Simulation summary

Formula; Space group; Theory; Result
FrHBr2; No. 12; GGA-PBEsol; "pressure dependence of the mean index of refraction d⟨n⟩/dP 116.38 10⁻³ per GPa; maximum stress-optic coefficient 81.55 per TPa; maximum M_2 (longitudinal acoustic mode) 340.58 10⁻¹⁵ s³/kg"
K4BaSi3O9; No. 40; r²SCAN; formation enthalpy -2.75 eV atom⁻¹